With r2SCAN, we obtain for AuScBaS3(0 1 0) surface (space group P21/m) (7.8-Å-thick slab) an E_vac − E_VBM of 5.51 eV.
Calculations on BaBF5(1 0 0) surface (space group Pmn21) (7.4-Å-thick slab) with r2SCAN yield an E_vac − E_VBM of 8.32 eV.
Calculations on KHSe3(0 0 1) surface (space group P-1) (6.3-Å-thick slab) with PBEsol yield an E_vac − E_VBM of 4.96 eV.
Calculations on a neutral missing O atom (site 5 of 6) in a sheet of HBiSe2O6 (cell size N_atoms = 30) with HISS (remark: doubtful) yield an E_vac − E_VBM of 5.85 eV.
With r2SCAN, we obtain for a sheet of BaRh2F12 (space group P-1) (2 layers) an E_vac − E_VBM of 8.87 eV.
With LAK, we obtain for a free-standing 2D crystal of Sb2SeTe2 (space group P-1) (2L) an E_vac − E_VBM of 4.83 eV.
Calculations on ZnCdMgTe3(0 1 0) surface (space group Imm2) (4.5-Å-thick slab) with HSE06 yield an E_vac − E_VBM of 6.05 eV.
Calculations on Cu2MgSiS2Se2(1 1 0) surface (space group Fmm2) (11.0-Å-thick slab) with PBEsol yield an E_vac − E_VBM of 5.44 eV.
With HSE12, we obtain for Zn2HgS3(1 1 0) surface (space group Cmc21) (7.6-Å-thick slab) an E_vac − E_VBM of 6.86 eV.
With r2SCAN, we obtain for InZnNO(0 1 0) surface (space group Pmc21) (11.6-Å-thick slab) an E_vac − E_VBM of 5.56 eV.
Calculations on a free-standing 2D crystal of ordered GeSe0.5Te0.5 (space group Pmc21) (3L) with TASK (remark: doubtful: the cells may differ in a second way, such as a distortion that only some of them made, so their differences needn't come from the stated change) yield an E_vac − E_VBM of 4.04 eV.
Calculations on BiPO4(1 0 0) surface (space group Cmcm) (7.0-Å-thick slab) with r2SCAN yield an E_vac − E_VBM of 6.42 eV.
With WC, we obtain for ordered Al0.5Ga0.5N(11-20) surface (space group P3m1) (6.3-Å-thick slab) an E_vac − E_VBM of 5.81 eV.
With HISS, we obtain for the (100) surface of Mg2CdZnSe4 (space group I-42m) (5.9 Å film) an E_vac − E_VBM of 6.93 eV.
With HSE12s, we obtain for InPO4(1 0 0) surface (space group I-4) (5.2-Å-thick slab) an E_vac − E_VBM of 9.71 eV.
Calculations on a thin film exposing the (001) face of GaBr2 (with a thickness of about 10 Å) with r²SCAN+rVV10 yield an E_vac − E_VBM of 6.94 eV.
Calculations on a free-standing 2D crystal of InS (space group R-3m) (4L) with r²SCAN+D3(BJ) yield an E_vac − E_VBM of 6.13 eV.
Calculations on ordered YP0.8Sb0.2(11-20) surface (space group R-3m) (4.0-Å-thick slab) with r2SCAN yield an E_vac − E_VBM of 4.38 eV.
With PBEsol, we obtain for Si2CGe(1 1 0) surface (space group Fmm2) (13.0-Å-thick slab) an E_vac − E_VBM of 4.72 eV.
Calculations on IrSbS(0 1 0) surface (space group Pca21) (12.0-Å-thick slab) with PBEsol yield an E_vac − E_VBM of 4.77 eV.
Calculations on a free-standing 2D crystal of PbO (space group Pnma) (1 monolayer) with HSE06 yield an E_vac − E_VBM of 5.37 eV.
With vdW-DF2, we obtain for GaZn2PN4(1 0 0) surface (space group I-4) (8.9-Å-thick slab) an E_vac − E_VBM of 6.61 eV.
Calculations on KHBr2(1 0 0) surface (space group I4/mcm) (3.6-Å-thick slab) with TASK yield an E_vac − E_VBM of 7.15 eV.
With vdW-DF3-opt2, we obtain for a free-standing 2D crystal of ordered In0.25Ga0.75Se (remark: doubtful) an E_vac − E_VBM of 6.11 eV.
With PBEsol, we obtain for BiGdO4(0 0 1) surface (space group P21/c) (3.9-Å-thick slab) an E_vac − E_VBM of 6.31 eV.
With HSE06, we obtain for a (100) film of BaZrN2 (about 10 Å thick, with Ca for the outermost Ba) an E_vac − E_VBM of 3.65 eV.
With HSE06, we obtain for the (010) surface of BeZnS2 (space group Pmn21) (14.5 Å film) an E_vac − E_VBM of 6.62 eV.
With TASK, we obtain for a free-standing 2D crystal of Bi2Se2Te (space group R3m) (2L) (remark: doubtful) an E_vac − E_VBM of 4.97 eV.
Calculations on TlCdCsCl6(11-20) surface (space group P312) (6.8-Å-thick slab) with r²SCAN+D3(BJ)-ATM yield an E_vac − E_VBM of 7.65 eV.
With vdW-DF2, we obtain for HgCd2O3(11-20) surface (space group R-3m) (5.1-Å-thick slab) an E_vac − E_VBM of 4.96 eV.
Calculations on the (11-20) surface of Mg4ZnSe5 (space group R3m) (4.1 Å film) with r2SCAN yield an E_vac − E_VBM of 6.38 eV.
With LDA, we obtain for a sheet of TaGaOCl4 (space group C2) (1 layer) an E_vac − E_VBM of 7.16 eV.